DFT results

r2SCAN+rVV10 predicts that orthorhombic USCl₉ (P2₁2₁2₁) has an occupied Cl 3p band centre relative to the VBM of -2.64 eV.

r2SCAN+rVV10 gives rhombohedral Rb₃Tl₃CdBr₈ (R-3m) an occupied Cd 4d band centre relative to the VBM of -7.20 eV, a Br 4p orbital occupancy per atom of 5.6 and an occupied Br 4p band centre relative to the VBM of -1.35 eV.

r2SCAN+rVV10 predicts that trigonal RbLiTeI₆ (P312) has an occupied I 5p band centre relative to the VBM of -1.00 eV.

r2SCAN+rVV10 predicts that rhombohedral UH₂Cl₂ (R-3m) has an occupied Cl 3p band centre relative to the VBM of -3.72 eV.

r2SCAN+rVV10 predicts that orthorhombic Rb₂MnZrS₄ (Fddd) has an occupied S 3p band centre relative to the VBM of -2.04 eV.

r2SCAN+rVV10 predicts that monoclinic TlAg₂RhCl₈ (P2/m) has an occupied Rh 4d band centre relative to the VBM of -2.83 eV, a Cl 3p orbital occupancy per atom of 5.4 and an occupied Cl 3p band centre relative to the VBM of -3.36 eV.

r2SCAN+rVV10 gives monoclinic Bi₃AsS₃ (P2₁/m) an occupied As 4p band centre relative to the VBM of -2.32 eV, a S 3p orbital occupancy per atom of 4.6 and an occupied S 3p band centre relative to the VBM of -2.54 eV.

r2SCAN predicts that monoclinic La₂CuS₄ (P2₁/c) has an occupied S 3p band centre relative to the VBM of -2.86 eV.

r2SCAN+rVV10 predicts that monoclinic AsSeI (P2₁/c) has an occupied I 5p band centre relative to the VBM of -1.84 eV.

r2SCAN+rVV10 gives Rb5PaSe5 (C2/m) an occupied Se 4p band centre relative to the VBM of -1.02 eV.

r2SCAN+rVV10 gives monoclinic TlRuCl₆ (C2/c) an occupied Cl 3p band centre relative to the VBM of -2.55 eV.

r2SCAN+rVV10 predicts that tetragonal Ag₂BeSnSe₄ (I-42m) has an occupied Se 4p band centre relative to the VBM of -3.24 eV.